{"formula": "Au2MgScSi2(0001) surface", "sg": "P-6m2", "case": "terminated by Mg over Au", "xc": "DFT (r2SCAN)", "electron work function [eV]": 3.24}
{"formula": "L21 GeMnNi2(100) surface", "case": "terminated by MnGe over 2 Ni", "xc": "DFT (r2SCAN)", "electron work function [eV]": 3.92}
{"formula": "B2 AuEr(111) surface", "case": "terminated by Er over Au", "xc": "DFT (r2SCAN)", "electron work function [eV]": 2.63}
{"formula": "BaCuSn2", "sg": "Cmcm", "case": "(110) surface, ending in Ba over Sn", "xc": "DFT (r2SCAN)", "electron work function [eV]": 2.73}
{"formula": "cubic perovskite BRh3Y(110) surface", "case": "terminated by YRhB over 2 Rh", "xc": "DFT (r2SCAN)", "electron work function [eV]": 3.33}
{"formula": "GdPPt(0001) surface", "sg": "P-6m2", "case": "terminated by a half-occupied layer of Gd over PtP", "xc": "DFT (r2SCAN)", "electron work function [eV]": 2.71}
{"formula": "Mg3Nb6O11(01-11) surface", "sg": "P-3m1", "case": "terminated by a half-occupied layer of Mg over Nb", "xc": "DFT (r2SCAN)", "electron work function [eV]": 2.34}
{"formula": "ErRhSn(11-20) surface", "sg": "P-62m", "case": "terminated by 2 Er over Sn", "xc": "DFT (r2SCAN)", "electron work function [eV]": 3.45}
{"formula": "In4PdSr(010) surface", "sg": "Cmcm", "case": "terminated by In over Sr", "xc": "DFT (r2SCAN)", "electron work function [eV]": 3.62}
{"formula": "LaPd2As2", "sg": "I4/mmm", "case": "(101) surface, ending in As over Pd", "xc": "DFT (r2SCAN)", "electron work function [eV]": 4.72}
{"formula": "CuIn3As2Se2", "sg": "P-4m2", "case": "(101) surface, ending in In over As and Cu", "xc": "r²SCAN+rVV10", "electron work function [eV]": 4.07}
{"formula": "HfNZr2(001) surface", "sg": "Cmc2_1", "case": "terminated by N over HfZr", "xc": "DFT (r2SCAN)", "electron work function [eV]": 4.47}
{"formula": "As2Ba2Mn3O2(112) surface", "sg": "I4/mmm", "case": "terminated by 3 Mn over Ba", "xc": "DFT (r2SCAN)", "electron work function [eV]": 3.50}
{"formula": "PdY2(100) surface", "sg": "Pnma", "case": "terminated by Y over Pd", "xc": "DFT (r2SCAN)", "electron work function [eV]": 2.77}
{"formula": "La5Sn3(110) surface", "sg": "I4/mcm", "case": "terminated by La2Sn2 over 2 La", "xc": "DFT (r2SCAN)", "electron work function [eV]": 3.25}
{"formula": "CSiV3(130) surface", "sg": "Cmcm", "case": "terminated by Si over V", "xc": "DFT (r2SCAN)", "electron work function [eV]": 4.61}
{"formula": "rock-salt EuS", "sg": "Fm-3m", "case": "(100) surface, ending in EuS over EuS", "experiment": "EuS (cubic, Fm-3m): work function 3.3 eV", "xc": "r²SCAN+rVV10", "electron work function [eV]": 2.41}
{"formula": "Heusler MnRh2Sn(111) surface", "sg": "Fm-3m", "case": "terminated by Rh over Sn", "xc": "DFT (r2SCAN)", "electron work function [eV]": 4.32}
{"formula": "B6Fe3Tb4(001) surface", "sg": "C2/m", "case": "terminated by Fe over 2 Tb", "xc": "DFT (r2SCAN)", "electron work function [eV]": 3.44}
{"formula": "B4Nb3Ti(100) surface", "sg": "Pmm2", "case": "terminated by Nb2B2 over TiNbB2", "xc": "DFT (r2SCAN)", "electron work function [eV]": 3.57}
{"formula": "Cu5Zr(110) surface", "sg": "F-43m", "case": "terminated by ZrCu3 over 2 Cu", "xc": "DFT (r2SCAN)", "electron work function [eV]": 3.84}
{"formula": "In5RhTb(100) surface", "sg": "P4/mmm", "case": "terminated by TbRhIn2 over 3 In", "xc": "DFT (r2SCAN)", "electron work function [eV]": 4.07}
{"formula": "PaPt5(111) surface", "sg": "F-43m", "case": "terminated by Pa over Pt", "xc": "DFT (r2SCAN)", "electron work function [eV]": 3.80}
{"formula": "epsilon-dititanium nitride(110) surface", "sg": "P4_2/mnm", "case": "terminated by Ti over Ti2N2", "xc": "DFT (r2SCAN)", "electron work function [eV]": 3.60}